- As dangling bond (backed by one As, one Ga and one In) with added SH near the interface of Al2O3 on As-terminated In0.5Ga0.5As(001), 1.3 Å into the In0.5Ga0.5As from interface 2, the lower As-terminated (001) face of In0.5Ga0.5As against Al2O3: DFT-r2SCAN (remark: one site in one model; one charge is only metastable; a lower structure may be missing; the passivant also bonds to other atoms; the passivant doesn't stay bonded at the defect; the defect moves or rebonds away from this site; a nearby site is lower; a lower state of another sort isn't counted; its depth differs with its charge; the same calculation in HSE06 missed its lab check) thermodynamic charge-state transition energy (0/-1) from the valence band top of In0.5Ga0.5As 0.46 eV, thermodynamic charge-state transition energy (0/-2) from the valence band top of In0.5Ga0.5As 0.38 eV